First-principles data

| crystal | symmetry | system | functional | remark | smallest-magnitude principal value of the ¹⁴N hyperfine tensor [MHz] | nitrogen-14 hyperfine interaction tensor eigenvalue with the middle absolute value [MHz] | ¹⁴N hyperfine A-tensor eigenvalue with the largest absolute value [MHz] | core spin-polarisation contribution to the ¹⁴N Fermi contact term [MHz] |
|---|---|---|---|---|---|---|---|---|
| 4H-SiC | - | complex formed by a N interstitial and Cl at the C position (N_i–Cl_C), 4H polytype, charge -1, spin 1/2, on the hexagonal site of C, about Cs symmetry, nucleus: N with 3 Si at 1.77 to 1.85 Å, part of the defect, 4.09 Å from the atom with the most spin | HSE06 | - | 0.85 | 0.86 | 1.63 | -0.19 |
| β-Si3N4 | P6_3/m, no. 176 | Tc at the Si position (Tc_Si), charge -2, spin 1/2, about C1 symmetry, nucleus: N with 2 Si at 1.64 Å and 1 Tc at 2.05 Å, 2.05 Å from the atom with the most spin | HSE06 | - | -1.84 | -2.86 | 4.77 | -1.49 |
| AlN | - | complex formed by Li at the Al position and Li at the Al position (Li_Al–Li_Al), charge -1, spin 1/2, about C1 symmetry, nucleus: N with 1 N at 1.40 Å, 2 Al at 1.93 to 1.94 Å and 1 Li at 2.03 Å, 1.4 Å from the atom with the most spin | HSE06 | the ground state is unsure | -4.06 | -4.58 | 55.2 | -19.3 |
| GaN | - | Pd at the Ga position (Pd_Ga), charge 0, spin 3/2, about C3v symmetry, nucleus: N with 4 Ga at 1.94 to 1.95 Å, 4.92 Å from the atom with the most spin, mean of 3 alike | HSE06 | - | 0.64 | 0.64 | 1.46 | -0.22 |
| monoclinic ZrO2 | - | complex formed by N at the O position and N at the O position (N_O–N_O), charge -1, spin 1/2, on the O site with 4 Zr at a mean 2.21 Å and the O site with 4 Zr at a mean 2.21 Å, about Ci symmetry, nucleus: N with 4 Zr at 2.12 to 2.27 Å, part of the defect and with the most spin, mean of 2 alike | HSE06 | this charge is never the stable one | -3.53 | -3.88 | 57.7 | -21.0 |
| hexagonal BN | - | complex formed by Si at the B position and Be at the B position (Si_B–Be_B), at the measured lattice, charge -1, spin 1/2, about C1 symmetry, nucleus: N with 3 B at 1.44 to 1.45 Å, 3.78 Å from the atom with the most spin | HSE06 | this charge is never the stable one | 1.97 | 2.03 | 3.23 | -0.24 |